r2SCAN predicts that CrHfMnO7 in P-3 has a shear modulus G of 37 GPa and a tensile modulus of 86 GPa. r2SCAN gives TaW8 in R-3 a shear modulus G of 148 GPa and a tensile modulus of 384 GPa. r2SCAN predicts that ZrTi15O32 in I-4m2 has a shear modulus G of 59 GPa and a tensile modulus of 160 GPa. r2SCAN+rVV10 gives BSe in R3m a shear modulus G of 40 GPa and a tensile modulus of 95 GPa. r2SCAN predicts that In30O32TcTl in P4mm has a shear modulus G of 27 GPa and a tensile modulus of 74 GPa. r2SCAN gives Nb3V7O20 in Cm a shear modulus G of 106 GPa and a tensile modulus of 273 GPa. r2SCAN predicts that Ge2Sb4Sr3 in P21/c has a shear modulus G of 24 GPa and a tensile modulus of 58 GPa. r2SCAN+rVV10 predicts that BaGeLa2Se2 in P-3m1 has a shear modulus G of 33 GPa and a tensile modulus of 82 GPa. r2SCAN+rVV10 predicts that BaLa2O4 in R-3m has a shear modulus G of 35 GPa and a tensile modulus of 96 GPa. r2SCAN predicts that Co3Ni in Pm-3m has a shear modulus G of 86 GPa and a tensile modulus of 228 GPa. r2SCAN+rVV10 gives ordered Hg0.5Cd0.5Te0.5Se0.5 in I212121 a shear modulus G of 13 GPa and a tensile modulus of 37 GPa. r2SCAN predicts that In3Ni in Pnma has a shear modulus G of 31 GPa and a tensile modulus of 82 GPa. r2SCAN predicts that ordered BeW0.5Mo0.5N2 in Pmn21 has a shear modulus G of 190 GPa and a tensile modulus of 470 GPa. r2SCAN predicts that C27Ta26 in Fm-3m has a shear modulus G of 219 GPa and a tensile modulus of 536 GPa. r2SCAN gives Hf2PdS4 in C2/m a shear modulus G of 28 GPa and a tensile modulus of 75 GPa. r2SCAN predicts that BaScThZrN4 in P2/m has a shear modulus G of 94 GPa and a tensile modulus of 235 GPa. r2SCAN predicts that C3Nb2Zr in C2/m has a shear modulus G of 204 GPa and a tensile modulus of 494 GPa. r2SCAN gives O6SnSr2Zr in P21/c a shear modulus G of 89 GPa and a tensile modulus of 225 GPa. r2SCAN+rVV10 predicts that GeLi2Se3 in Cc has a shear modulus G of 13 GPa and a tensile modulus of 34 GPa. r2SCAN predicts that Au2CoFe6 in Immm has a shear modulus G of 59 GPa and a tensile modulus of 159 GPa. r2SCAN+rVV10 predicts that Hf3SSe in I4mm has a shear modulus G of 64 GPa and a tensile modulus of 155 GPa. r2SCAN predicts that Cu2Si2Sm in I4/mmm has a shear modulus G of 80 GPa and a tensile modulus of 198 GPa. r2SCAN+rVV10 gives PS2Zr2 in R-3m a shear modulus G of 32 GPa and a tensile modulus of 79 GPa. r2SCAN gives AcCsO7Ta2 in P4/mmm a shear modulus G of 48 GPa and a tensile modulus of 121 GPa. r2SCAN+rVV10 predicts that CoCs2O2 in I4/mmm has a shear modulus G of 10 GPa and a tensile modulus of 28 GPa. r2SCAN predicts that N4Si2Ti in P63/mmc has a shear modulus G of 73 GPa and a tensile modulus of 177 GPa. r2SCAN+rVV10 predicts that Al2MgN4Si in P21 has a shear modulus G of 119 GPa and a tensile modulus of 299 GPa. r2SCAN predicts that SiTa2V3 in P63/mmc has a shear modulus G of 77 GPa and a tensile modulus of 205 GPa. r2SCAN+rVV10 gives CuZn2ScO4 in P-3m1 a shear modulus G of 44 GPa and a tensile modulus of 122 GPa. PBEsol predicts that Ge2SmY in Pmn21 has a shear modulus G of 60 GPa and a tensile modulus of 147 GPa. r2SCAN+rVV10 gives Cl2DyLaO2 in P4mm a shear modulus G of 39 GPa and a tensile modulus of 102 GPa. r2SCAN+U gives O11Ti5Tl2 in P21/m a shear modulus G of 18 GPa and a tensile modulus of 46 GPa.